Computed values

## β-Ga2O3 (C2/m), Ge on Ga's site next to a vacancy of O, charge +1, on the O site with 3 Ga at 1.84 to 1.94 Å and the Ga site with 4 O at 1.84 to 1.87 Å, atom: Ga with 3 O at 1.84 to 1.87 Å and 1 Ge at 2.58 Å, 1.7 Å from the defect
PBEsol ΔSCF on r²SCAN geometries results
remark: such values missed their lab check, which had only other elements
core-level Ga 2p binding-energy shift (relative to the same site in the perfect crystal): 0.38 eV
core-level Ga 2p binding-energy shift (relative to the mean over Ga's sites in the perfect crystal): 0.45 eV

## InGaZnO4 (amorphous), Ga atom (with a share of the trapped electrons; neighbours O at 1.94, 1.94, 1.96 and 2.03 Å; nearest metal Ga at 2.49 Å; 2.66 Å from the defect) at an O vacancy holding one H (charge -1; as H on metal; the missing O was bonded to 2 Ga and 1 Zn; nearest metals Ga at 1.9 Å, Zn at 2.1 Å, Ga at 2.7 Å, Ga at 3.1 Å and Zn at 3.4 Å)
HSE06 ΔSCF on r²SCAN geometries results
remark: not checked against measurements; a learned potential made the glass; it may ionize in a larger cell; metals trap two of the electrons, and in HSE06 such forms are almost never as stable as charge +1; without the cell's charged background, about 0.2 eV higher per unit of positive charge
core-level Ga 2p binding-energy shift (relative to its element's mean in the defect-free film): -0.89 eV